DFT results

| Compound | Case | Theory | Remark | Result |
|---|---|---|---|---|
| Al(CH₃CH(CH₂)CH₃)F₂ adsorbed on Al-terminated Al₃Ta(110) | - | RPBE//rev-vdW-DF2 | the same calculation in rev-vdW-DF2 missed its lab check | adsorption energy (negative values indicate binding) -1.30 eV; formation energy taking Al(s), CH₄(g), HF(g) and H₂(g) as the reference states -0.70 eV |
| adsorbed HI on hydroxylated alpha-Al₂O₃(0001), 15.3 bridging OH/nm² | intact molecule, surface coverage 0.73 nm^-2 | HSE06-D3//r²SCAN+rVV10 | not checked against measurements; at best metastable, as a reacted form is lower in r2SCAN+rVV10 | E_ads (negative for stable adsorption) -0.51 eV |
| RuCp2 adsorbed on fluorinated bixbyite In2O3(111), with 3.4 bridging F per nm² | coverage 0.56 per nm², intact | r²SCAN+rVV10 | not checked against measurements | E_ads (negative for stable adsorption) -1.26 eV |
| InMe3 adsorbed on Si0.5Ge0.5(100), with OH on each dimer's Si and H on its Ge, on alternate sides of the row | coverage 0.82 per nm², intact | RPBE-D3//r²SCAN+rVV10 | not checked against measurements; one random arrangement of the alloy; at best metastable, as a reacted form is lower in r2SCAN+rVV10 | E_ads (negative for stable adsorption) -0.84 eV |
| AlCl3 adsorbed on bare monoclinic HfO2(001) | coverage 0.95 per nm², intact | RPBE-D3//r²SCAN+rVV10 | not checked against measurements; counts from the monomer, though the vapour can be largely dimers; the surface is metastable, as it has a lower form; at best metastable, as a reacted form is lower in r2SCAN+rVV10 | E_ads (negative for stable adsorption) -2.55 eV |
| SiO/Ir(111) adsorption system | - | RPBE//rev-vdW-DF2 | the same calculation in rev-vdW-DF2 missed its lab check | adsorption energy (negative values indicate binding) -2.55 eV; reaction energy to form it from the gases H₂O, SiH₄ and H₂ -1.19 eV |
| CH₃OH on Mo(110) with preadsorbed ethylbenzene (1.7 molecules/nm²) | 1.75 nm² cell, PhEt: ethylbenzene | rev-vdW-DF2 | this method missed its lab check on clean surfaces; the search may have missed a lower arrangement of the layer | adsorption energy (negative values indicate binding) -0.62 eV |
| NH₃ adsorbate on γ-phase TiAl(110) with Al termination | - | rev-vdW-DF2 | this method missed its lab check | adsorption energy (negative values indicate binding) -0.88 eV |
| (2,4-dimethylpentadienyl)(ethylcyclopentadienyl)ruthenium adsorbed on Co(0001), with a full layer of H in fcc hollows | coverage 1.19 per nm², intact | rev-vdW-DF2 | not checked against measurements | E_ads (negative for stable adsorption) -0.87 eV |
| 1,3-cyclohexadiene molecule adsorbed on the (111) surface of copper | chd: 1,3-cyclohexadiene | r²SCAN+rVV10//rev-vdW-DF2 | the same calculation in rev-vdW-DF2 missed its lab check | adsorption energy (negative values indicate binding) -1.00 eV; formation energy relative to CH₄(g) and H₂(g) 6.40 eV |
| butanal adsorbed on β-Si3N4(0001) with 6.0 F and 6.0 NH per nm² | intact molecule, surface coverage 0.67 nm^-2 | ωB97M-V//r²SCAN+rVV10 | not checked against measurements | E_ads (negative for stable adsorption) -0.68 eV |
| AlCl3 adsorbed on fluorinated MgO(111), with 13.1 bridging F per nm² | intact molecule, surface coverage 1.09 nm^-2 | HSE06-D3//r²SCAN+rVV10 | not checked against measurements; counts from the monomer, though the vapour can be largely dimers | E_ads (negative for stable adsorption) -0.84 eV |